Simulation summary

We ran PBEsol + non-self-consistent spin-orbit coupling on rescaled r2SCAN geometries on an unsupported Ø 0.83 nm nanowire with [10-10] axial orientation, made of tungsten monocarbide in No. 187 (modeled as a periodic W13C13 cell of 26 atoms) (remark: run without spin, though it may be magnetic) and found that its density of states at the Fermi level is 0.616 states/(eV atom).
When an unsupported Ø 0.98 nm nanowire with [110] axial orientation, made of platinum in No. 225 (14 atoms in one repeat length) is calculated with RPBE on rescaled PBEsol geometries, the density of states at the Fermi level is 1.42 states/(eV atom).